First-principles data

With r²SCAN, we obtain for LaHf2Pd9 (P4/mmm) a formation energy of -0.85 eV per atom. Calculations on BaSrBiSbO₆ (P-1) with r²SCAN yield a mean Bader charge (Ba) of 1.58 e, a mean Bader charge (Sr) of 1.64 e, a mean Bader charge (Bi) of 1.97 e, a mean Bader charge (Sb) of 3.00 e and a mean Bader charge (O) of -1.37 e. With r²SCAN, we obtain for ordered Mg₀.₂₅Zn₀.₇₅Se (I-42m) an electrons per atom (filled shells, Zn 3d) of 10, a band centre from the valence band top (filled shells, Zn 3d) of -6.18 eV, an electrons per atom (filled shells, Se 4p) of 5.2 and a band centre from the valence band top (filled shells, Se 4p) of -2.15 eV. With HSE, we obtain for Rb2LiMnBr6 (P-3m1) a theoretical gap of one spin of 4.47 eV. With r²SCAN, we obtain for Na₃Mn₂USe₆ (C2/m) a nearest neighbours (Mn–Se) of 2.74 Å, a nearest neighbours (U–Se) of 2.77 Å and a nearest neighbours (Na–Se) of 2.97 Å. With r2SCAN + spin-orbit coupling, we obtain for CsKU2O7 (P4/mmm) a valence spin splitting of 0.00 meV, a valence spin splitting coefficient α of 0.00 eV Å, a conduction spin splitting of 0.00 meV and a conduction spin splitting coefficient α of 0.00 eV Å. Calculations on SrAgAu (P-6m2) with r²SCAN yield a states at the Fermi level of 0.32 per eV per atom. Calculations on Ti2TaZn (P4/mmm) with r²SCAN yield a states at the Fermi level per eV per atom of its element (Ti 3d) of 1.16, a states at the Fermi level per eV per atom of its element (Ta 5d) of 1.04 and a states at the Fermi level per eV per atom of its element (Zn 3d) of 0.015.